Simulation summary

formula & symmetry & system & theory & remark & result & experiment \\
\hline
Ba₂Br₂FH & P-4m2, #115 & - & PET-MAD-S 1.6 (machine-learned potential) & - & shear modulus (Hill average) 18.85 GPa; Young's modulus (Hill average) 48.12 GPa; elastic constant C11 65.03 GPa; elastic constant C12 19.67 GPa; elastic constant C13 27.04 GPa; elastic constant C33 47.05 GPa & - \\
Ba₂CuPt & R3m, #160 & (0001)-plane biaxial strain: -1.5% & r2SCAN & - & strain normal to the (0001) plane 0.715 % & - \\
Al₂Mo₂Ti & P4/mbm, #127 & (110)-plane biaxial strain: -1.2% & HSE06 & - & density of states within about 0.2 eV of the Fermi level 0.161 states/eV per atom; energy relative to the unstrained cell 5.753 meV/atom; mean in-plane stress, positive in tension -5.044 GPa & - \\
β-acetonitrile (C₂H₃N) & - & at 3 GPa & HSE06+D3 & - & calculated band gap 7.56 eV & - \\
D019 Fe3Ga & P63/mmc & +2% uniaxial strain along [0001] & r2SCAN & - & density of states within about 0.2 eV of the Fermi level 0.481 states/eV per atom; spin polarisation near the Fermi level -32.67 %; largest spin moment on one atom 2.532 μB & unstrained Fe3Ga (Fm-3m): ordered moment 1.5 μB (for Fe, 298 K, site A) \\
MnCoPtAl & F-43m & +1% biaxial strain in the (110) plane & OFR2 & - & density of states within about 0.2 eV of the Fermi level 0.212 states/eV per atom; mean Fermi velocity 7.572 10⁵ m/s; spin polarisation near the Fermi level 97.16 %; largest spin moment on one atom 3.466 μB & - \\
CsNa₂Se₄V & I-42m, #121 & - & rSCAN & doubtful: it includes the strain energy of another functional's geometry & formation energy -1.13 eV/atom & - \\
Ta2Ge & I4/mmm & - & PBEsol & - & elastic Debye temperature 336.4 K & - \\
Ti2MoGe6 & C222 & - & PET-OMAD-S (machine-learned potential) & - & shear modulus (Hill average) 93.28 GPa; Young's modulus (Hill average) 227.2 GPa; Poisson's ratio (Hill average) 0.218; longitudinal speed of sound in a polycrystal 5.827 km/s; transverse speed of sound in a polycrystal 3.501 km/s; elastic Debye temperature 465.3 K & - \\
CaCu4In2Sn & R-3m & - & PET-OMat-S (machine-learned potential) & - & shear modulus (Hill average) 10.53 GPa; Young's modulus (Hill average) 29.65 GPa; elastic constant C11 106.0 GPa; elastic constant C12 65.23 GPa; elastic constant C13 29.26 GPa; elastic constant C33 60.89 GPa & - \\
Fe₅Si₃U & P4/mmm, #123 & - & PBEsol+SOC & doubtful & magnetic moment 0.31 μB/atom & - \\
Cu₆InSn & P-6m2, #187 & - & r2SCAN & - & reflectance at 589 nm 57.14 %; refractive index at 589 nm 2.430; extinction coefficient at 589 nm 3.303; refractive index at 193 nm 1.176; extinction coefficient at 193 nm 1.970 & - \\